DFT results

When CH3CHOH on Me-amd-precovered Rh(111) (2.5 Me-amd/nm²) (1.57 nm² cell, Me-amd: N,N'-dimethylacetamidinate) is calculated with rev-vdW-DF2, the minimum adsorbate–surface C–Rh distance is 2.08 Å, the minimum adsorbate–surface O–Rh distance is 2.25 Å, the longest intra-adsorbate C-H bond length is 1.11 Å, the adsorbate C–C bond length is 1.51 Å, the length of the C–O bond in the adsorbed state is 1.46 Å and the length of the O–H bond in the adsorbed state is 0.99 Å.
When CO/RhSi(011) (MnP-type, b < a < c setting, Si-terminated) with 6.3 Cl/nm² preadsorbed (surface cell area 1.58 nm²) is calculated with rev-vdW-DF2, the minimum adsorbate–surface C–Rh distance is 1.95 Å and the length of the C–O bond in the adsorbed state is 1.16 Å.